Computed values

- fluorite-type AuGa₂, P = 2.5 GPa: WC (remark: without LO-TO splitting) maximum zone-center phonon frequency (no LO-TO splitting) 161 cm⁻¹
- tetragonal Cs₂SnBr₅Cl (I4mm): PET-OMat-S (machine-learned potential) average volume per atom 39 Å^3/atom
- trigonal Zr₄Al₂CN (P3̄m1): DFT-PBEsol frequency of the lowest Γ-point optical mode (negative values denote imaginary frequencies) 72.51 cm⁻¹, ab-plane electron-phonon resistivity at 300 K 30.15 μΩ·cm, phonon resistivity ρph parallel to c at T = 300 K 49.74 μΩ·cm, dimensionless electron–phonon coupling λel-ph 0.408, electron MFP at 300 K 7.059 nm
- hexagonal vanadium diboride (P6/mmm), at the lattice parameters of TaB₂: DFT-PBEsol near-Fermi-level density of states (DOS, window half-width ≈ 0.2 eV) 0.582 states/eV per atom, average Fermi velocity 3.831 10⁵ m/s, Voigt–Reuss–Hill shear modulus 149.1 GPa, modulus of elasticity (Hill average) 333.6 GPa, C11 453.3 GPa, C12 43.86 GPa; vs expt.: unstrained VB2 (P6/mmm): Young's modulus 510 GPa